Formula; Space group; Case; Theory; Result
Mn2Rh3Sb; P-3m1, trigonal; biaxially strained by -1.5% in the (0001) plane; PET-OMat-S (machine-learned potential); "strain energy E_s 6.670 meV atom⁻¹; average of the two in-plane principal stresses (tension taken as positive) -4.765 GPa"
Sr3BiO6; R-3, rhombohedral; uniaxial [0001] strain of +0.5%; r2SCAN; "strain energy E_s 0.059 meV atom⁻¹; σ (uniaxial, tension positive) 0.450 GPa"
HfPdFeGa; I-4m2; +3.6% shear strain between [001] and [110]; PET-OMat-S (machine-learned potential); "strain energy E_s 3.979 meV atom⁻¹; τ 2.322 GPa"
Ga2Te5; I4/m, tetragonal; ε = +3% along [100], all other strain components zero; r2SCAN; "strain energy E_s 3.254 meV atom⁻¹; σ (uniaxial, tension positive) 1.111 GPa"